First-principles data

rutile SnO2 [P42/mnm], Al on Sn's site next to a vacancy of O, charge +2, spin 1/2, about Cs symmetry, nucleus: Sn with 6 O at 2.02 to 2.24 Å, 2.24 Å from the atom with the most spin | HSE06 | Voronoi atomic spin population ρ -0.006 electrons | s-orbital spin population in the atom's PAW sphere -0.003 electrons | Np↑ − Np↓ in the atom's PAW sphere -0.005 electrons | atomic d spin population ρd (PAW sphere) -0.003 electrons | f-electron spin density integrated over the atomic PAW sphere 0.001 electrons
Si-I, cobalt on a lattice site, charge 0, spin 1/2, about C3v symmetry, nucleus: Si with 4 Si at 2.34 to 2.36 Å, 3.91 Å from the atom with the most spin, mean of 3 alike | HSE06 (remark: not fully relaxed; may be spin-contaminated) | Voronoi atomic spin population ρ 0.015 electrons | s-orbital spin population in the atom's PAW sphere 0.002 electrons | Np↑ − Np↓ in the atom's PAW sphere 0.007 electrons
4H-SiC, missing silicon atom adjacent to phosphorus on the silicon site, 4H polytype, charge -1, spin 1, on the hexagonal site of Si and the quasi-cubic site of Si, about Cs symmetry, nucleus: Si with 4 C at 1.82 to 1.90 Å, 1.82 Å from the atom with the most spin, mean of 2 alike | DD-PBE0 on HSE06 geometries | Voronoi atomic spin population ρ 0.003 electrons
alpha-quartz SiO2 [P3221], germanium on the silicon site adjacent to aluminum on the silicon site, charge 0, spin 1/2, about C1 symmetry, nucleus: Si with 4 O at 1.59 to 1.62 Å, 3.5 Å from the atom with the most spin | r2SCAN on HSE06 geometries (remark: HSE06, which gave the structure, may spread the hole too far) | Voronoi atomic spin population ρ -0.002 electrons
rutile (TiO2), iron on the titanium site, charge -2, spin 2, about D2h symmetry, nucleus: Fe with 6 O at 2.04 to 2.10 Å, part of the defect and with the most spin | HSE06 | Voronoi atomic spin population ρ 3.704 electrons | s-orbital spin population in the atom's PAW sphere 0.014 electrons | Np↑ − Np↓ in the atom's PAW sphere 0.016 electrons | atomic d spin population ρd (PAW sphere) 3.653 electrons
beta-Ga2O3, tungsten on the gallium site, charge +2, spin 1/2, on the Ga site with 6 O at a mean 2.00 Å, about Cs symmetry, nucleus: W with 6 O at 1.91 to 2.07 Å, part of the defect and with the most spin | HSE06 | Voronoi atomic spin population ρ 0.760 electrons | s-orbital spin population in the atom's PAW sphere 0.057 electrons | Np↑ − Np↓ in the atom's PAW sphere 0.002 electrons | atomic d spin population ρd (PAW sphere) 0.748 electrons | f-electron spin density integrated over the atomic PAW sphere 0.001 electrons
cubic GaAs, chlorine on the arsenic site, charge +1, spin 1/2, about C3v symmetry, nucleus: Ga with 4 As at 2.45 Å, 4.0 Å from the atom with the most spin, mean of 3 alike | DD-PBE0 on HSE06 geometries (remark: this charge is never the stable one) | Voronoi atomic spin population ρ 0.028 electrons
monoclinic ZnGaInO4 [P2/m], chromium on the gallium site, Ga and Zn ordered in rows, charge 0, spin 3/2, about Cs symmetry, nucleus: In with 6 O at 2.15 to 2.21 Å, 3.63 Å from the atom with the most spin, mean of 2 alike | r2SCAN on HSE06 geometries | Voronoi atomic spin population ρ 0.003 electrons
wurtzite GaN [P63mc], cobalt in an interstitial position, charge +1, spin 1, about C3v symmetry, nucleus: Co with 6 N at 2.13 to 2.41 Å and 6 Ga at 2.26 to 2.56 Å, part of the defect and with the most spin | PBEsol on HSE06 geometries | Voronoi atomic spin population ρ 1.676 electrons
zinc-blende Si0.5Ge0.5, oxygen in an interstitial position adjacent to hydrogen in an interstitial position, an ordered alloy, charge 0, spin 1/2, about Cs symmetry, nucleus: O with 1 Si at 1.63 Å and 1 Ge at 1.85 Å, part of the defect, 2.6 Å from the atom with the most spin | r2SCAN on HSE06 geometries (remark: this charge is never the stable one) | Voronoi atomic spin population ρ 0.046 electrons
monoclinic HfO2 [P21/c], Si on Hf's site next to interstitial N, charge 0, spin 1/2, about C1 symmetry, nucleus: Hf with 6 O at 2.03 to 2.21 Å and 1 N at 2.32 Å, 2.32 Å from the atom with the most spin | PBEsol on HSE06 geometries (remark: this charge is never the stable one) | Voronoi atomic spin population ρ 0.003 electrons
β-Si3N4, yttrium on the silicon site, charge +1, spin 1, about Cs symmetry, nucleus: Y with 7 N at 2.20 to 2.91 Å, part of the defect, 4.05 Å from the atom with the most spin | r2SCAN on HSE06 geometries | Voronoi atomic spin population ρ 0.001 electrons
corundum (Al2O3), missing oxygen atom adjacent to silicon on the aluminum site, charge -2, spin 1/2, about C1 symmetry, nucleus: Si with 1 O at 1.90 Å, part of the defect and with the most spin | PBEsol on HSE06 geometries | Voronoi atomic spin population ρ 0.552 electrons
cubic Y2O3, missing oxygen atom adjacent to a missing oxygen atom, charge +1, spin 1/2, about C2 symmetry, nucleus: Y with 5 O at 2.18 to 2.30 Å, 3.62 Å from the atom with the most spin, mean of 2 alike | r2SCAN on HSE06 geometries | Voronoi atomic spin population ρ 0.137 electrons
zinc-blende GaP, missing phosphorus atom adjacent to a missing gallium atom, charge +1, spin 1/2, about Cs symmetry, nucleus: P with 3 Ga at 2.31 to 2.34 Å, 3.6 Å from the atom with the most spin, mean of 2 alike | DD-PBE0 on HSE06 geometries | Voronoi atomic spin population ρ 0.063 electrons
HfSiO4 [I41/amd], vacancy of O next to interstitial H, charge -2, spin 1/2, about C1 symmetry, nucleus: Hf with 1 H at 1.86 Å and 6 O at 2.20 to 2.64 Å, with the most spin | PBEsol on HSE06 geometries | Voronoi atomic spin population ρ 0.326 electrons
sinoite (Si2N2O), iron on the silicon site, charge 0, spin 2, about C1 symmetry, nucleus: Si with 1 O at 1.62 Å and 3 N at 1.72 to 1.73 Å, 3.14 Å from the atom with the most spin | r2SCAN on HSE06 geometries | Voronoi atomic spin population ρ 0.010 electrons
diamond-cubic Ge [Fd-3m], vacancy of Ge next to a vacancy of Ge, at the measured lattice, charge -2, spin 1, about C2h symmetry, nucleus: Ge with 3 Ge at 2.48 to 2.52 Å, with the most spin, mean of 4 alike | r2SCAN on HSE06 geometries (remark: the ground state is unsure; probably depends on the cell's size) | Voronoi atomic spin population ρ 0.141 electrons